r2SCAN run on hexagonal Zr (zirconium) in P6_3/mmc, no. 194, 1/3[-12-10](10-10) slip (remark: not checked against measurements) finished: unstable stacking fault energy γ_usf with relaxation only normal to the slip plane = 239 mJ/m², u_max/u_slip on the γ-line, with relaxation only perpendicular to the slip plane = 0.33, peak restoring shear stress from the GSFE curve, normal-only relaxation = 3.23 GPa
PBEsol on r2SCAN geometries run on orthorhombic PtGe (platinum monogermanide) in Pnma, no. 62, slip on (010) with slip vector [001], 1.86 Å gap between the atomic planes sheared past each other, unit cell with b < a < c (remark: not checked against measurements) finished: unstable stacking fault energy γ_usf with relaxation only normal to the slip plane = 1457 mJ/m²
RPBE on r2SCAN geometries run on TiAl3 in I4/mmm, slip by [100] on (010), between atomic planes 1.91 Å apart (remark: not checked against measurements) finished: unstable stacking fault energy γ_usf with relaxation only normal to the slip plane = 2002 mJ/m²
LDA on r2SCAN geometries run on cubic AlSb (aluminium antimonide) in F-43m, no. 216, 1/6[11-2](111) slip, glide-type plane, not shuffle (remark: not checked against measurements) finished: unstable stacking fault energy γ_usf with relaxation only normal to the slip plane = 1127 mJ/m², generalized stacking fault energy (GSFE) at the end of the slip path, relaxed only normal to the fault plane = 25.2 mJ/m²
LDA on r2SCAN geometries run on cubic Ag (metallic silver) in Fm-3m, no. 225, 1/2[1-10](111) slip (remark: not checked against measurements) finished: unstable stacking fault energy γ_usf with in-plane relaxation also allowed = 131 mJ/m²
PBEsol on r2SCAN geometries run on cubic AlN (aluminium nitride) in F-43m, no. 216, 1/6[11-2](111) slip, glide-set plane neighbouring an intrinsic fault, as for twin growth (remark: not checked against measurements) finished: unstable stacking fault energy γ_usf relative to the perfect crystal, relaxed only along the fault normal = 2103 mJ/m², total fault energy after complete slip with respect to the perfect lattice (normal relaxation only) = -156 mJ/m²
PBEsol on r2SCAN geometries run on cubic BN (boron nitride) in F-43m, no. 216, 1/2[1-10](111) slip, shuffle set, n = 10×10²⁰ cm⁻³ (remark: not checked against measurements) finished: unstable stacking fault energy γ_usf with in-plane relaxation also allowed = 6119 mJ/m²
PBEsol on r2SCAN geometries run on hexagonal Sc (scandium) in P6_3/mmc, no. 194, 1/3[-12-10](10-10) slip (remark: not checked against measurements) finished: unstable stacking fault energy γ_usf with relaxation only normal to the slip plane = 232 mJ/m²
LDA on r2SCAN geometries run on InN in P63mc, slip by 1/3[-12-10] on (10-10), between atomic planes 2.05 Å apart, with 2×10²⁰ free holes per cm³ (remark: not checked against measurements) finished: unstable stacking fault energy γ_usf with relaxation only normal to the slip plane = 1481 mJ/m²
LDA on r2SCAN geometries run on hexagonal ZnO (zinc monoxide) in P6_3mc, no. 186, 1/3[1-100](0001) slip, glide set, n = 10×10²⁰ cm⁻³ (remark: not checked against measurements) finished: unstable stacking fault energy γ_usf with relaxation only normal to the slip plane = 1054 mJ/m², generalized stacking fault energy (GSFE) at the end of the slip path, relaxed only normal to the fault plane = 41.9 mJ/m²
LDA on r2SCAN geometries run on cubic ZnS (zinc monosulfide) in F-43m, no. 216, 1/2[1-10](111) slip, glide-type plane, not shuffle (remark: not checked against measurements) finished: unstable stacking fault energy γ_usf with relaxation only normal to the slip plane = 3036 mJ/m²
r2SCAN run on cubic NiSi2 (nickel disilicide) in Fm-3m, no. 225, slip on (001) with slip vector [100], cut at d = 1.39 Å, in-plane biaxial strain ε_∥ = −2% (tension positive) (remark: not checked against measurements) finished: unstable stacking fault energy γ_usf with in-plane relaxation also allowed = 1694 mJ/m², normalised shear displacement at the peak of the γ-line, relaxed laterally and along the normal = 0.38